Simulation summary

crystal & symmetry & method & result \\
\hline
MoW$_2$Ta$_8$ & C2/m & r2SCAN & number of electrons in occupied 5d states per Ta atom 4.0; occupied Ta 5d band centre relative to E$_F$ -1.93 eV; number of electrons in occupied 5d states per W atom 5.0; occupied W 5d band centre relative to E$_F$ -1.99 eV; number of electrons in occupied 4d states per Mo atom 5.4; occupied Mo 4d band centre relative to E$_F$ -1.90 eV \\
C9H25NOPbSi2 & P-1 & r²SCAN+rVV10 & number of electrons in occupied 6p states per Pb atom 1.1; DOS-weighted average of E − E$_{VBM}$ over occupied Pb 6p states -2.20 eV; number of electrons in occupied 3p states per Si atom 1.4; DOS-weighted average of E − E$_{VBM}$ over occupied Si 3p states -3.05 eV; number of electrons in occupied 2p states per C atom 3.4; DOS-weighted average of E − E$_{VBM}$ over occupied C 2p states -4.22 eV \\
Y3Pd4Sn4 & Immm & r2SCAN & number of electrons in occupied 4d states per Y atom 2.0; occupied Y 4d band centre relative to E$_F$ -2.40 eV; number of electrons in occupied 4d states per Pd atom 9.3; occupied Pd 4d band centre relative to E$_F$ -3.20 eV; number of electrons in occupied 5s states per Sn atom 1.3; occupied Sn 5s band centre relative to E$_F$ -7.96 eV \\
AsS$_2$ & C2 & r²SCAN+rVV10 & number of electrons in occupied 4s states per As atom 1.8; DOS-weighted average of E − E$_{VBM}$ over occupied As 4s states -10.19 eV; number of electrons in occupied 4p states per As atom 2.7; number of electrons in occupied 3p states per S atom 4.3; DOS-weighted average of E − E$_{VBM}$ over occupied S 3p states -3.10 eV \\
C$_{16}$H$_{13}$Br$_2$NO & P2$_1$/m & r²SCAN+rVV10 & number of electrons in occupied 2p states per N atom 3.5; DOS-weighted average of E − E$_{VBM}$ over occupied N 2p states -4.36 eV; number of electrons in occupied 4p states per Br atom 5.0; DOS-weighted average of E − E$_{VBM}$ over occupied Br 4p states -2.84 eV \\
ZrPd15Bi4 & P4/mmm & r2SCAN & number of electrons in occupied 4d states per Zr atom 2.7; occupied Zr 4d band centre relative to E$_F$ -3.42 eV; number of electrons in occupied 4d states per Pd atom 9.3; occupied Pd 4d band centre relative to E$_F$ -3.02 eV; number of electrons in occupied 6s states per Bi atom 1.7; occupied Bi 6s band centre relative to E$_F$ -11.53 eV \\
Sn$_4$P$_3$O$_{12}$ & R3c & r2SCAN & number of electrons in occupied 2p states per O atom 5.0; occupied O 2p band centre relative to E$_F$ -3.76 eV \\
ThRb$_5$O$_5$ & C2/m & r2SCAN & number of electrons in occupied 4p states per Rb atom 5.9; occupied Rb 4p band centre relative to E$_F$ -10.50 eV; number of electrons in occupied 6d states per Th atom 1.6; occupied Th 6d band centre relative to E$_F$ -1.80 eV; number of electrons in occupied 5f states per Th atom 0.7; occupied Th 5f band centre relative to E$_F$ -0.97 eV \\
IrNb$_2$Ta$_3$ & Cmmm & r2SCAN & number of electrons in occupied 5d states per Ta atom 3.9; occupied Ta 5d band centre relative to E$_F$ -2.32 eV; number of electrons in occupied 4d states per Nb atom 4.4; occupied Nb 4d band centre relative to E$_F$ -1.96 eV; number of electrons in occupied 5d states per Ir atom 7.8; occupied Ir 5d band centre relative to E$_F$ -3.84 eV \\
ordered ZnTe$_{0.5}$S$_{0.5}$ & P$\bar{4}$m2 & r2SCAN & number of electrons in occupied 3d states per Zn atom 10; DOS-weighted average of E − E$_{VBM}$ over occupied Zn 3d states -6.84 eV; number of electrons in occupied 5s states per Te atom 1.9; DOS-weighted average of E − E$_{VBM}$ over occupied Te 5s states -11.08 eV; number of electrons in occupied 5p states per Te atom 5.1; DOS-weighted average of E − E$_{VBM}$ over occupied Te 5p states -2.29 eV \\
AlAgMgY & F$\bar{4}$3m & r2SCAN & number of electrons in occupied 4d states per Y atom 2.6; occupied Y 4d band centre relative to E$_F$ -2.19 eV; number of electrons in occupied 4d states per Ag atom 9.8; occupied Ag 4d band centre relative to E$_F$ -5.30 eV; number of electrons in occupied 3p states per Al atom 2.8; occupied Al 3p band centre relative to E$_F$ -2.22 eV \\
C$_{15}$H$_{15}$NO$_2$ & P$\bar{1}$ & r²SCAN+rVV10 & number of electrons in occupied 2p states per C atom 2.7; DOS-weighted average of E − E$_{VBM}$ over occupied C 2p states -5.42 eV; number of electrons in occupied 1s states per H atom 0.6; DOS-weighted average of E − E$_{VBM}$ over occupied H 1s states -6.17 eV; number of electrons in occupied 2p states per O atom 4.7; DOS-weighted average of E − E$_{VBM}$ over occupied O 2p states -4.47 eV \\
Pd$_2$La$_2$SiP & P$\bar{6}$m2 & r2SCAN & number of electrons in occupied 5d states per La atom 1.9; occupied La 5d band centre relative to E$_F$ -2.52 eV; number of electrons in occupied 4f states per La atom 0.2; occupied La 4f band centre relative to E$_F$ -1.71 eV; number of electrons in occupied 4d states per Pd atom 9.2; occupied Pd 4d band centre relative to E$_F$ -3.37 eV \\
La$_3$CBi & Pm$\bar{3}$m & r²SCAN+rVV10 & number of electrons in occupied 5d states per La atom 2.1; number of electrons in occupied 4f states per La atom 0.2; occupied La 4f band centre relative to E$_F$ -1.54 eV; number of electrons in occupied 2p states per C atom 3.1; occupied C 2p band centre relative to E$_F$ -2.01 eV; number of electrons in occupied 6s states per Bi atom 1.6 \\
RhLa$_2$Ca$_2$ & P4/mmm & r2SCAN & number of electrons in occupied 5d states per La atom 2.3; occupied La 5d band centre relative to E$_F$ -1.49 eV; number of electrons in occupied 4f states per La atom 0.2; occupied La 4f band centre relative to E$_F$ -1.92 eV; number of electrons in occupied 4d states per Rh atom 8.4; occupied Rh 4d band centre relative to E$_F$ -2.86 eV \\
C13H19F2NO5 & P-1 & r²SCAN+rVV10 & number of electrons in occupied 2p states per N atom 3.6; DOS-weighted average of E − E$_{VBM}$ over occupied N 2p states -5.75 eV; number of electrons in occupied 2p states per F atom 5.2; DOS-weighted average of E − E$_{VBM}$ over occupied F 2p states -5.36 eV \\
AmRbO$_2$ & R$\bar{3}$m & r2SCAN & number of electrons in occupied 2p states per O atom 4.9; DOS-weighted average of E − E$_{VBM}$ over occupied O 2p states -4.08 eV \\
Ti$_2$CTe & R3m & r2SCAN & number of electrons in occupied 5p states per Te atom 4.4; occupied Te 5p band centre relative to E$_F$ -4.37 eV \\
La3Mg2TaO9 & P21/c & r2SCAN & number of electrons in occupied 2p states per O atom 5.0; DOS-weighted average of E − E$_{VBM}$ over occupied O 2p states -1.96 eV \\
La6PtAu5 & Immm & r2SCAN & number of electrons in occupied 5d states per La atom 2.2; occupied La 5d band centre relative to E$_F$ -2.46 eV; number of electrons in occupied 4f states per La atom 0.2; occupied La 4f band centre relative to E$_F$ -2.15 eV; number of electrons in occupied 5d states per Pt atom 8.9; occupied Pt 5d band centre relative to E$_F$ -3.32 eV \\
Al$_6$Ru$_5$Co & Immm & r2SCAN & number of electrons in occupied 3d states per Co atom 8.0; occupied Co 3d band centre relative to E$_F$ -1.46 eV; number of electrons in occupied 4d states per Ru atom 7.6; occupied Ru 4d band centre relative to E$_F$ -2.15 eV; number of electrons in occupied 3p states per Al atom 2.0; occupied Al 3p band centre relative to E$_F$ -3.73 eV \\
HfY & P$\bar{6}$m2 & r2SCAN & number of electrons in occupied 4d states per Y atom 2.2; occupied Y 4d band centre relative to E$_F$ -1.21 eV; number of electrons in occupied 5d states per Hf atom 2.9; occupied Hf 5d band centre relative to E$_F$ -1.05 eV \\
CdHgGeSe$_4$ & I$\bar{4}$ & r²SCAN+rVV10 & number of electrons in occupied 5d states per Hg atom 10; DOS-weighted average of E − E$_{VBM}$ over occupied Hg 5d states -6.35 eV; number of electrons in occupied 4d states per Cd atom 10; DOS-weighted average of E − E$_{VBM}$ over occupied Cd 4d states -7.99 eV; number of electrons in occupied 4s states per Ge atom 1.3; DOS-weighted average of E − E$_{VBM}$ over occupied Ge 4s states -9.54 eV \\
WCdLiF$_8$ & I$\bar{4}$ & r²SCAN+U & number of electrons in occupied 4d states per Cd atom 10; DOS-weighted average of E − E$_{VBM}$ over occupied Cd 4d states -6.79 eV; number of electrons in occupied 5d states per W atom 2.9; DOS-weighted average of E − E$_{VBM}$ over occupied W 5d states -5.13 eV; number of electrons in occupied 2p states per F atom 5.6; DOS-weighted average of E − E$_{VBM}$ over occupied F 2p states -4.23 eV \\
NiPt3 & Imm2 & r2SCAN & number of electrons in occupied 3d states per Ni atom 8.7; occupied Ni 3d band centre relative to E$_F$ -2.23 eV; number of electrons in occupied 5d states per Pt atom 9.0; occupied Pt 5d band centre relative to E$_F$ -3.52 eV \\
PaAcSr$_2$As$_4$ & P2/m & r²SCAN+rVV10 & number of electrons in occupied 4s states per As atom 1.6; DOS-weighted average of E − E$_{VBM}$ over occupied As 4s states -9.58 eV; number of electrons in occupied 4p states per As atom 4.1; DOS-weighted average of E − E$_{VBM}$ over occupied As 4p states -1.58 eV \\
C$_6$H$_5$O$_3$N & P2$_1$ & r²SCAN+rVV10 & number of electrons in occupied 2p states per N atom 3.5; DOS-weighted average of E − E$_{VBM}$ over occupied N 2p states -6.72 eV \\
Ga$_3$Ir$_2$Sr$_4$ & C2/m & r2SCAN & number of electrons in occupied 5d states per Ir atom 8.3; occupied Ir 5d band centre relative to E$_F$ -2.42 eV; number of electrons in occupied 4s states per Ga atom 1.4; occupied Ga 4s band centre relative to E$_F$ -6.31 eV; number of electrons in occupied 4p states per Ga atom 2.6; occupied Ga 4p band centre relative to E$_F$ -2.44 eV \\
C$_{16}$H$_{32}$CoN$_2$O$_{16}$P$_4$ & P$\bar{1}$ & r²SCAN+rVV10 & number of electrons in occupied 2p states per C atom 2.9; DOS-weighted average of E − E$_{VBM}$ over occupied C 2p states -5.24 eV; number of electrons in occupied 3p states per P atom 1.1; DOS-weighted average of E − E$_{VBM}$ over occupied P 3p states -7.32 eV; number of electrons in occupied 2p states per O atom 4.9; DOS-weighted average of E − E$_{VBM}$ over occupied O 2p states -5.14 eV \\
CoYGe & P4/nmm & r2SCAN & number of electrons in occupied 4d states per Y atom 2.2; occupied Y 4d band centre relative to E$_F$ -2.28 eV; number of electrons in occupied 3d states per Co atom 7.8; occupied Co 3d band centre relative to E$_F$ -2.07 eV; number of electrons in occupied 4s states per Ge atom 1.4; occupied Ge 4s band centre relative to E$_F$ -9.13 eV \\
PdRhSc$_2$ & Fm$\bar{3}$m & r2SCAN & number of electrons in occupied 3d states per Sc atom 1.8; occupied Sc 3d band centre relative to E$_F$ -2.63 eV; number of electrons in occupied 4d states per Rh atom 8.4; occupied Rh 4d band centre relative to E$_F$ -2.81 eV; number of electrons in occupied 4d states per Pd atom 9.3; occupied Pd 4d band centre relative to E$_F$ -3.89 eV \\
BiCs$_3$F & P2$_1$/c & r²SCAN+rVV10 & number of electrons in occupied 5p states per Cs atom 5.9; DOS-weighted average of E − E$_{VBM}$ over occupied Cs 5p states -10.14 eV; number of electrons in occupied 6s states per Bi atom 1.8; DOS-weighted average of E − E$_{VBM}$ over occupied Bi 6s states -9.63 eV; number of electrons in occupied 6p states per Bi atom 4.3; DOS-weighted average of E − E$_{VBM}$ over occupied Bi 6p states -0.95 eV \\